Compound  Space group  Method  Remark  Enthalpy of formation [eV per atom]
TlPbBr3  Pm-3m  PBEsol  -  -0.9
monoclinic NaIn2GaI4  P2/m  PBEsol  -  -0.7
orthorhombic Fe3Co  Immm  PBEsol  -  0.0
cubic Hf4B3C  Pm-3m  MS2  doubtful: it includes the strain energy of another functional's geometry  -0.5
BeZn3Se2Te2  Pmm2  PBEsol  -  -0.5
Co2AgNi2Al5  Amm2  MS1  doubtful: it includes the strain energy of another functional's geometry  -0.5
tetragonal Ti2Co8Zn3InGa2  I4/mmm  r2SCAN  -  -0.1
rhombohedral V2Ti3Hf2N7  R3m  PBEsol  -  -1.7
orthorhombic ScAgHfSe4  Imma  SCAN+rVV10  doubtful: it includes the strain energy of another functional's geometry  -1.3
TiNiSi3  Cmmm  BEEF-vdW  -  -0.4
monoclinic TeSe3O8  C2  r2SCAN  -  -0.8
monoclinic CoFe8Pt3  P2/m  PBEsol  -  0.0
tetragonal Ru4Rh  I4/m  vdW-DF-cx  doubtful: it includes the strain energy of another functional's geometry  0.1
cubic WCu12  Im-3  r2SCAN  -  0.3
tetragonal LaCuAuGe2  I-4m2  PET-OMAD-S (machine-learned potential)  -  -0.6
hexagonal CaRh3Ge2  P6/mmm  PBEsol  -  -0.7